DFT results

LAK predicts that FeRhGe (P-62m) (+4.5% shear strain between [11-20] and [1-100]) has a density of states within about 0.2 eV of the Fermi level of 0.484 states/eV per atom, a spin polarisation near the Fermi level of -64.15 % and a largest spin moment on one atom of 3.152 μB. optB88-vdW gives orthorhombic AlPtRhFe (Pmmm) a density of states within about 0.2 eV of the Fermi level of 0.802 states/eV per atom, a mean Fermi velocity of 2.792 10⁵ m/s, a spin polarisation near the Fermi level of -73.81 % and a largest spin moment on one atom of 3.020 μB. r2SCAN predicts that rhombohedral ZrSeTe (R3m) (fixed MoSeTe cell) has a density of states within about 0.2 eV of the Fermi level of 0.820 states/eV per atom and a mean Fermi velocity of 3.382 10⁵ m/s. PBE predicts that orthorhombic TiSiCSn (Pmm2) has a density of states within about 0.2 eV of the Fermi level of 0.644 states/eV per atom, a mean Fermi velocity of 2.586 10⁵ m/s, a spin polarisation near the Fermi level of 5.49 % and a largest spin moment on one atom of 0.775 μB. WC predicts that tetragonal TaFeCa2O6 (P4/mmm) has a density of states within about 0.2 eV of the Fermi level of 0.278 states/eV per atom and a spin polarisation near the Fermi level of -50.61 %. PBE gives Ti4Co5Pt (P4/mmm) (+3% biaxial strain in the (001) plane) a density of states within about 0.2 eV of the Fermi level of 1.070 states/eV per atom and a mean in-plane stress, positive in tension of 8.257 GPa. RPBE gives TaCrP8 (C2) (+2% biaxial strain in the (001) plane) a density of states within about 0.2 eV of the Fermi level of 0.263 states/eV per atom. PBE predicts that orthorhombic Pt2Ni2Mo3W (Pmm2) (fixed WMo3Ir2Pt2 cell) has a density of states within about 0.2 eV of the Fermi level of 0.865 states/eV per atom. PBE gives tetragonal Ni2SeO (P4/mmm) (5 GPa) a density of states within about 0.2 eV of the Fermi level of 0.809 states/eV per atom, a mean Fermi velocity of 4.455 10⁵ m/s, a spin polarisation near the Fermi level of -17.13 % and a largest spin moment on one atom of 0.843 μB. PBE predicts that rhombohedral Cr2CN (R-3m) ((0001)-layered antiferromagnetic order) has a density of states within about 0.2 eV of the Fermi level of 0.950 states/eV per atom, a mean Fermi velocity of 1.816 10⁵ m/s, a largest spin moment on one atom of 1.959 μB and an energy relative to the ferromagnetic start of -17.39 meV per Cr atom. r2SCAN+rVV10 predicts that orthorhombic NbV3C4 (Cmmm) has a density of states within about 0.2 eV of the Fermi level of 0.473 states/eV per atom. r2SCAN predicts that cubic Ru3ZrC (Pm-3m) (2 GPa) has a density of states within about 0.2 eV of the Fermi level of 0.284 states/eV per atom.